Computed values

Formula & Case & Method & Remark & ¹H a_iso [MHz] & Weakest principal hyperfine coupling to the hydrogen-1 nucleus [MHz] & A_mid(¹H) (hyperfine principal value of intermediate magnitude) [MHz] & Largest-magnitude principal value of the ¹H hyperfine tensor [MHz] \\
\hline
amorphous InGaZnO4 quenched at 270 K/ps & H atom (neighbours Zn at 1.69 Å (which has 4 O), In at 1.78 Å (4 O); nearest O at 2.60 and 2.62 Å) at an O vacancy holding one H (charge 0; as H on metal; the missing O was bonded to 2 In, 1 Ga and 1 Zn; nearest metals In at 2.1 Å, Zn at 2.2 Å, In at 2.3 Å, Ga at 3.2 Å and Ga at 3.4 Å) & r2SCAN meta-GGA & not checked against measurements; a learned potential made the glass; it may ionize in a larger cell; this form is never the stable one in HSE06 & 54 & 52.3 & 52.4 & 57.4 \\